Calculated properties

DFT (PBEsol) run on Nb₄Ru (#69) finished: DOS within ~0.2 eV of E_F = 1.097 states/eV per atom, G_Hill = 54.75 GPa, E_Hill = 150.8 GPa, ν_H = 0.377, longitudinal sound velocity v_l (polycrystalline) = 5.424 km s⁻¹, transverse elastic wave velocity in the polycrystal = 2.411 km s⁻¹
HSEsol run on Ru₄NiPt₃P₄ (#215) finished: longitudinal sound velocity v_l (polycrystalline) = 6.046 km s⁻¹, transverse elastic wave velocity in the polycrystal = 3.129 km s⁻¹, Debye temperature from elastic constants = 437.4 K
PET-OMAD-S (machine-learned potential) run on MoWNi8 (P4/m) finished: transverse elastic wave velocity in the polycrystal = 2.935 km s⁻¹, Debye temperature from elastic constants = 436.6 K
HSE12 run on LaAuSO₂ (#4) finished: calculated E_g (direct) = 2.976 eV
HSEsol run on D022 NbGa₃, uniaxial [001] strain of +1.6%, laterally clamped finished: lowest q = 0 optical phonon frequency ν_opt (minus sign if imaginary) = 90.20 cm^-1
HSE06 hybrid DFT run on Al₈P₄As₃Sb (#156), uniaxial [112̄0] strain of -2.25%, laterally clamped finished: calculated E_g (direct) = 1.113 eV, energy difference ΔE with respect to the unstrained lattice = 5.326 meV atom⁻¹, axial stress under uniaxial loading (tensile positive) = -3.403 GPa
HSE06 hybrid DFT run on AlB2-type TiB₂ (#191), +2.4% (101̄0) biaxial strain finished: calculated energy gap = 0.00 eV [observed: unstrained TiB2 (P6/mmm): band gap = 0 eV (a metal, no gap)]
r2SCAN meta-GGA run on Sc₃S₂ (#166), uniaxial [0001] strain of -1.2% finished: length of lattice vector a = 3.606 Å, unit-cell parameter c = 25.98 Å, D_calc = 3.388 g/cm^3, ⟨d_NN⟩ = 2.581 Å, shortest S–neighbor distance in the first coordination shell = 2.580 Å, longest center-to-vertex distance in the S coordination polyhedron = 2.584 Å
r2SCAN meta-GGA run on BeO (#136), uniaxial [100] strain of +4.5% (remark: without LO-TO splitting) finished: highest optical phonon frequency at Γ = 985 cm^-1 [observed: unstrained BeO (bromellite, P63mc): highest zone-centre phonon = 1097 cm⁻¹ (Raman)]
DFT-LDA run on MgMoO4 (C2/c) finished: formation energy from the elements = -2.42 eV per atom [observed: MgMoO4 (C2/m): formation enthalpy = -329.9 kcal/mol (298 K)]
r2SCAN meta-GGA run on Mg₃Ni₂Cu (#65) finished: lowest q = 0 optical phonon frequency ν_opt (minus sign if imaginary) = 44.16 cm^-1
rVV10 run on Hf₂PtSe₃STe₂ (#8) finished: mixing enthalpy with respect to Cm Hf₂PtSe₄Te₂ and Cm Hf₂PtS₄Te₂ = 11.71 meV atom⁻¹
r2SCAN meta-GGA run on Ca₂V₂O₇ (#2) (remark: without LO-TO splitting) finished: highest optical phonon frequency at Γ = 946 cm^-1
DFT (PBEsol) run on CoAuSn4 (P4/mmm) finished: elastic modulus C33 = 124.1 GPa, elastic modulus C44 = 19.38 GPa, ν_H = 0.379, longitudinal sound velocity v_l (polycrystalline) = 3.598 km s⁻¹, transverse elastic wave velocity in the polycrystal = 1.589 km s⁻¹, Debye temperature from elastic constants = 191.2 K
HSE06 hybrid DFT run on MgHg₂Se₃ (#186) finished: calculated E_g (direct) = 0.671 eV, harmonic mean of the directional hole effective masses = 0.185 m0
MACE-MPA-0 (machine-learned potential) run on SrPb₂SnO (#123), at the lattice parameters of Ba₂SrSnO (remark: without LO-TO splitting) finished: highest optical phonon frequency at Γ = 176 cm^-1
r2SCAN meta-GGA run on ZrC₂ (#191), at the lattice parameters of ZrB₂ finished: DOS within ~0.2 eV of E_F = 0.312 states/eV per atom, Fermi velocity averaged over the Fermi surface = 8.372 10⁵ m/s
PBEsol+DMFT run on TaCr₂S₆ (#12) finished: long-time d-shell moment in the paramagnet (maximum over sites) = 2.758 Bohr magnetons, largest instantaneous d-shell magnetic moment = 3.078 Bohr magnetons
r2SCAN meta-GGA run on BeSn₄SSe₄ (#160), at the lattice parameters of BeZn₄SSe₄ finished: ⟨d_NN⟩ = 2.469 Å, avg. NN distance at the Sn site (4 neighbors) = 2.646 Å
AM05 run on Cr2Se3 (R-3c) finished: net spin moment = 1.20 μB/atom
r2SCAN meta-GGA run on Sc₃In₃Ga₂N₈ (#10) finished: shortest Sc–neighbor distance in the first coordination shell = 2.207 Å, longest center-to-vertex distance in the Sc coordination polyhedron = 2.292 Å
r2SCAN meta-GGA run on ScInCdSe₃ (#63), at the lattice parameters of ScInZnSe₃ (remark: without LO-TO splitting) finished: highest optical phonon frequency at Γ = 263 cm^-1
B3LYP run on monoclinic WO₃ (#14), uniaxial [100] strain of -3% (remark: doubtful) finished: calculated energy gap = 3.36 eV [observed: unstrained WO3 (P21/c): band gap = 2.7 eV]
DD-r2SCANH run on InAl₂S₃ (#12) finished: calculated energy gap = 2.80 eV